DFT results

magnesium lanthanum arsenide Mg2LaAs2 (space group No. 164), +4.5% biaxial strain in the (0001) plane, other dimensions held
functional: mBEEF
density of states within about 0.2 eV of the Fermi level: 0.486 states/eV per atom
energy relative to the unstrained cell: 40.69 meV/atom
mean in-plane stress, positive in tension: 5.545 GPa

intermetallic TaTiV2Pd12 (space group No. 139)
functional: MACE-MPA-0 (machine-learned potential)
remark: without LO-TO splitting
highest zone-center phonon: 234 cm⁻¹

FeGa4Al (space group I4/mcm), +3% uniaxial strain along [110]
functional: DFT-PBEsol
volume: 15.5 Å³ per atom

TaW5Mo4 (space group P4/mmm)
functional: PET-OMAD-S (machine-learned potential)
shear modulus (Hill average): 103.2 GPa
Young's modulus (Hill average): 274.5 GPa
elastic constant C11: 424.9 GPa
elastic constant C12: 193.8 GPa
elastic constant C13: 192.4 GPa
elastic constant C33: 419.5 GPa

intermetallic CrAu5 (space group No. 12), -1% uniaxial strain along [001]
functional: PBEsol+DMFT
largest lasting moment of a d shell in the paramagnet: 4.414 μB
largest instantaneous moment of a d shell: 4.485 μB

TiRb2ClBr5 (space group No. 107)
functional: DFT-PBEsol
shear modulus (Hill average): 6.71 GPa
Young's modulus (Hill average): 17.20 GPa
elastic constant C11: 23.47 GPa
elastic constant C12: 5.76 GPa
elastic constant C13: 10.25 GPa

intermetallic AuAgPd2In2 (space group No. 156), +3% biaxial strain in the (0001) plane
functional: DFT-r2SCAN
density of states within about 0.2 eV of the Fermi level: 0.359 states/eV per atom
mean in-plane stress, positive in tension: 6.330 GPa

calcium iridium nickel phosphide Ca2IrNi3P4 (space group No. 115), at 16 GPa
functional: HISS+SOC
density of states within about 0.2 eV of the Fermi level: 0.306 states/eV per atom

intermetallic HfMn2Ni9 (space group No. 123)
functional: DFT-HSE06
remark: doubtful: it includes the strain energy of another functional's geometry
formation energy: -0.31 eV per atom

Ag2Ni (space group P-3m1)
functional: DFT-r2SCAN
density of states within about 0.2 eV of the Fermi level: 0.658 states/eV per atom
mean Fermi velocity: 4.626 10⁵ m/s

intermetallic MnFe (space group No. 51)
functional: DFT (LDA)
density of states within about 0.2 eV of the Fermi level: 1.165 states/eV per atom
mean Fermi velocity: 3.131 10⁵ m/s

intermetallic VPdPt (space group No. 42)
functional: PET-OMat-S (machine-learned potential)
bulk modulus: 206 GPa

strontium titanium boride SrTiB4 (space group No. 191)
functional: PBEsol+SOC
density of states within about 0.2 eV of the Fermi level: 0.347 states/eV per atom

indium gallium aluminum arsenide In2Ga4AlAs7 (space group No. 160)
functional: DFT-HSE06
calculated smallest direct gap: 0.858 eV

La3GeN2 (space group No. 139)
functional: DFT-HSE06
remark: doubtful: it includes the strain energy of another functional's geometry
formation energy: -1.10 eV per atom

C4H9NO2Se (space group No. 2)
functional: r2SCAN+D3(BJ)
lattice constant a: 5.188 Å
lattice constant b: 5.461 Å
lattice constant c: 11.46 Å
density: 2.010 g/cm³
mean distance to the nearest neighbour: 1.152 Å
shortest distance from C to its first shell of neighbours: 1.087 Å